## B₃Fe₂Ni (R32)
HISS results
remark: doubtful: a missing or small moment may come from starting with too little spin, or none
DOS within ~0.2 eV of EF: 0.199 states/eV per atom